indium zinc oxide (amorphous, 1 In per 3 Zn), O atom (bonded to 4 Zn; 2.66 Å from the defect) at interstitial H (charge -1; as H on metal; nearest metals Zn at 1.7 Å, In at 1.9 Å, Zn at 2.6 Å, Zn at 2.8 Å and Zn at 3.2 Å) by r²SCAN (remark: such values missed their lab check; a learned potential made the glass; usually not the lowest form at this charge) → quadrupole coupling C_Q of ¹⁷O 3.25 MHz, field-gradient asymmetry η 0.35